Computed values

compound  space group  functional  distance to the next valence band [eV]
Li₂SeO₄·H₂O  P2₁, No. 4  r²SCAN  0.00
C₁₀H₁₂S₃  C2/m, No. 12  r²SCAN+rVV10  0.01
PdSiSe3  C2/m  r²SCAN+rVV10  0.09
NaCaHgSb  F-43m  r²SCAN+rVV10  1.01